First-principles data

SnPdZr in No. 216
functional: PBEsol+DMFT
long-time d-shell moment in the paramagnet (maximum over sites): 0.000 Bohr magnetons
largest equal-time local magnetic moment of any d shell: 0.806 Bohr magnetons

SnLa3O in No. 221, (001) in-plane biaxial strain of +1.6%, no out-of-plane cell relaxation
functional: AM05
calculated energy gap: 0.00 eV

AuNb4C2S in No. 187
functional: DFT (r2SCAN)
mean density of states in a window of roughly ±0.2 eV centred on EF: 0.355 states/eV per atom

Cu2O in No. 224, uniaxial strain ε = +3% along [110]
functional: DFT (PBEsol)
remark: without LO-TO splitting
highest Γ-point phonon frequency: 658 1/cm
measured: unstrained Cu2O (Pn-3m): highest zone-centre phonon = 79 meV (Γ4- (Γ15-) mode)

Cd2HgSeTe2 in Imm2
functional: DFT (PBEsol)
remark: without LO-TO splitting
highest Γ-point phonon frequency: 170 1/cm

CuCrSe2 in R3m, at 15 GPa
functional: r2SCAN+rVV10
mean density of states in a window of roughly ±0.2 eV centred on EF: 0.067 states/eV per atom
spin polarization around the Fermi energy: 67.92 %
largest single-site spin moment (m_max): 2.875 Bohr magnetons

Sn3Co2 in No. 164
functional: hybrid DFT (HSE06)
C33: 219.4 GPa
C44: 63.87 GPa
polycrystalline Poisson's ratio ν (Hill average): 0.402
longitudinal wave speed cL in a polycrystal: 4.187 km s⁻¹
vt (polycrystal): 1.698 km s⁻¹
elastic-constant Debye temperature TD: 221.8 K

PtRuMoTi in No. 47
functional: DFT (PBEsol)
min. optical phonon freq. at Γ (imag. as negative): 114.0 1/cm